DFT results

AlMe2(OiPr) adsorbed on amorphous Al2O3 with 7.2 F per nm², coverage 0.90 per nm², intact; r2SCAN+rVV10 (remark: one small patch, and a learned potential made the glass; the surface is metastable, as it has a lower form; a bond of the surface opens); length of the shortest adsorbate-to-surface Al-F bond 1.85 Å; length of the shortest adsorbate-to-surface O-Al bond 1.82 Å; largest Al-O bond length change, adsorbed minus free molecule 0.180 Å; largest C-O bond length change, adsorbed minus free molecule 0.066 Å; largest Δr(C–C) upon adsorption -0.010 Å